Calculations on TaV3Co4Ge4 (Pm) with DFT (r2SCAN) yield a mean distance from the Ta site to its 15 nearest neighbours of 2.846 Å.